| compound | theory | remark | result |
|---|---|---|---|
| antimony atom replacing gallium in a free-standing GaSe monolayer | rev-vdW-DF2 | such values missed their lab check | (0/-) charge transition level above the VBM 1.93 eV; (0/-) charge transition level below the CBM -0.06 eV; charge-state transition energy E(0/-1) on the absolute vacuum scale -4.09 eV; (-/2-) charge transition level above the VBM 2.59 eV; (-/2-) charge transition level below the CBM -0.72 eV; charge-state transition energy E(-1/-2) on the absolute vacuum scale -3.43 eV |
| the gas-phase dissociative ionization e⁻ + SnCl2Br → SnClBr + Cl⁺ + 2 e⁻ | B2GP-PLYP-D3(BJ)//ωB97X-D3(BJ) | not checked against measurements | 0 K thermochemical threshold energy 14.68 eV |